{"formula": "a-InGaZnO4 (cooling rate 270 K/ps)", "case": "Zn atom (bonded to 3 O; 3.46 Å from the defect) at interstitial H (charge -1; as H on metal; nearest metals In at 1.7 Å, Zn at 3.0 Å, Ga at 3.2 Å, Zn at 3.4 Å and Zn at 3.5 Å)", "xc": "LAK on r2SCAN geometries", "remark": "such values missed their lab check; a learned potential made the glass; usually not the lowest form at this charge", "C_Q(⁶⁷Zn) [MHz]": 56.7}